Simulation summary

When a single adatom of Cu on Al(111) with one quarter of its top-layer sites taken by Zn is calculated with r2SCAN+rVV10 (remark: the added element's arrangement is assumed), the adatom–surface-atom exchange energy is -0.572 eV.